indium zinc oxide (amorphous, 1 In per 3 Zn), O atom (bonded to 4 Zn; 1.93 Å from the defect) at interstitial H (charge +1; as a hydroxyl; nearest metals Zn at 2.5 Å, Zn at 2.5 Å, Zn at 2.6 Å, Zn at 2.6 Å and Zn at 2.6 Å); LAK on r2SCAN geometries (remark: such values missed their lab check; a learned potential made the glass; includes a lasting rearrangement of the glass); NQCC C_Q for ¹⁷O: 2.56 MHz
decomposition SiFN(CH₃)₂* → SiN(CH₃)₂* + F* over Si-terminated PtSi(011), indexed with b < a < c; rev-vdW-DF2; Si-F separation at the saddle point for the dissociating bond: 1.76 Å; TS imaginary mode frequency with a frozen slab (absolute value): 105 1/cm; net Bader charge of the adsorbate at the transition state: -0.31 e; ZPE correction to E_a,fwd: -0.05 eV
amorphous Si₃N₄ with NH₂ and NH surface densities of 4.3 and 4.3 nm⁻², etch step (*N)3SiF + HF(g) + NH3(g) → (*N)2SiF2 + *NH + NH3(g) (HF breaking the Si-N back bond, with NH3 as the proton's relay), Si site, starting coordination 1 F (1.60 Å) + 3 N (1.73, 1.76, 1.78 Å), rupture of the 1.73 Å bond, lateral cell area 1.16 nm²; rev-vdW-DF2//r2SCAN+rVV10 (remark: not checked against measurements; a better way to the gas may need less; its edge-sharing tetrahedra may be unusually reactive; one patch of a glass that a learned potential made; one site of one small amorphous model; other bonds change too; the surface is metastable, as it has a lower form); E_des of the gaseous product: 0.44 eV
atomic Cl adsorbed on Al/Sc-terminated Al3Sc(111) precovered with 12.1 N per nm², 1.16 nm² cell; r2SCAN+rVV10//rev-vdW-DF2 (remark: the same calculation in rev-vdW-DF2 missed its lab check on clean surfaces; the surface itself rearranges; the layer rearranges into a lower form than its reference; the layer has a lower arrangement that the search missed; may include a further rebuilding of the surface); chemisorption or physisorption energy (negative if bound): -4.82 eV; change in adsorbate binding energy from the clean surface (positive = weakened, negative = strengthened): -0.75 eV
amorphous Al₂O₃ with 7.2 OH/nm², reaction MoOCl4 → MoOCl3* + Cl*, 1.11 nm² slab cell, gas phase at 10 Pa; transition-state theory on r2SCAN+rVV10 (remark: this method missed its lab check on sticking probabilities; includes a surface proton's move; one patch of a glass that a learned potential made; the saddle may be that of another motion; the slab has a lower form; with estimated vibrations); log10(A / s⁻¹) for the reaction from the adsorbed state at 250 °C: 13.1; log10 of the surface reaction rate constant relative to the adsorbed state, k in s⁻¹, T = 250 °C: 1.2
oxidative addition Ru(CH₂CHCHCH₂)(CO)₂(g) + NH₃(g) → RuH(CH₂CHCHCH₂)(NH₂)(CO)₂(g); ωB97M-V//ωB97X-D3(BJ) (remark: this method missed its lab check on activation energies; part of the path wasn't followed, so the barrier may be higher); activation enthalpy at 298 K relative to the separated reactants on the singlet surface: 88.6 kJ/mol
Si-doped tetragonal ZrO₂ (P42/nmc) with 6.25% of the cation sites substituted, epitaxially strained to the (111) plane of the polar phase at +1% biaxial strain, in its own lowest-energy orientation, single Zr₃₀Si₂O₆₄ SQS; r2SCAN+rVV10 (remark: the tetragonal cell is distorted, and is tetragonal only on average); mass density: 5.870 g/cm3; effective polar phonon frequency: 253 1/cm
amorphous In-Ga-Zn-O (In:Ga:Zn = 5:1:6), O atom (bonded to 2 In and 1 Zn; to 3 In and 1 Zn without the defect; 2.76 Å from the defect) at an O vacancy holding one H (charge -1; as H on metal; the missing O was bonded to 1 In, 1 Ga and 1 Zn; nearest metals In at 1.7 Å, In at 2.0 Å, In at 2.3 Å, Zn at 2.3 Å and Zn at 3.7 Å); r2SCAN meta-GGA (remark: such values missed their lab check; a learned potential made the glass; the structure isn't a minimum in HSE06; metals trap two of the electrons, and in HSE06 such forms are almost never as stable as charge +1); NQCC C_Q for ¹⁷O: 4.46 MHz; quadrupolar asymmetry parameter η_Q: 0.77
Hf2Si (I4/mcm), off-center N on Si's site; r2SCAN meta-GGA; defect relaxation volume (192-site supercell): -8.9 Å³; separation between the defect atom and its nearest Si neighbour: 1.97 Å; displacement of the N defect atom from its site center: 0.70 Å
amorphous InGaZnO₄ cooled from the melt at 270 K/ps, O atom (bonded to 1 In, 1 Ga and 1 Zn; 3.38 Å from the defect) at an O vacancy (charge 0; the missing O was bonded to 2 In, 1 Ga and 1 Zn; nearest metals Ga at 1.5 Å, Zn at 2.2 Å, In at 2.3 Å, In at 2.8 Å and Ga at 3.3 Å); r2SCAN meta-GGA (remark: not checked against measurements; a learned potential made the glass; with the core hole its sign may differ); initial-state oxygen 1s core-electron binding energy minus its mean value in the film without defects: -0.14 eV; initial-state ΔBE(O 1s) vs. the same atom without the defect: -0.10 eV
amorphous SiO₂ with 4.1 OH/nm², SiCl4 adsorbed, surface cell area 1.45 nm²; r2SCAN+rVV10 (remark: one patch of a glass that a learned potential made; the reference surface relaxed to a lower form; the slab has a lower form); d_min(Cl_molecule–H_surface): 2.30 Å; Q_Bader(adsorbate): 0.03 e
amorphous TiO2 with 4.1 OH per nm², reaction [C6H6N]* + MoCl5 → Cl* + [C6H6N]MoCl4 at a full inhibitor layer of aniline (bound by aniline + OH* → C6H6N* + H2O; 2.7 per nm²), 1.46 nm² cell; r2SCAN+rVV10 (remark: not checked against measurements; in the adsorbed product the ligand only bridges to the surface; one patch of a glass that a learned potential made); ΔE, separated reactants → adsorbed products: -1.48 eV